| Compound | Symmetry | Functional | Result |
|---|---|---|---|
| CdCuO$_3$Sr | Imm2 | DFT-LDA | electronic density of states near the Fermi level (within about 0.2 eV) 0.122 states/eV per atom |
| Ta$_2$Ti | Fd$\bar{3}$m | GGA-PBEsol | electronic density of states near the Fermi level (within about 0.2 eV) 1.999 states/eV per atom; spin polarization near E$_F$ -23.17 %; highest spin moment of any atom 0.413 μB |